[r2SCAN+U] Sr2NiFeO6 (space group Fm-3m, No. 225): elastic constant (C11) = 260 GPa, elastic constant (C12) = 89.4 GPa, elastic constant (C44) = 93.7 GPa
[r2SCAN] Ta2NbFe9 (space group R-3m, No. 166): sizes of spin moments (with spin-orbit coupling, Ta) = 0.51 μB, sizes of spin moments (with spin-orbit coupling, Nb) = 0.76 μB, net spin moment (with spin-orbit coupling) = 17.74 μB per formula unit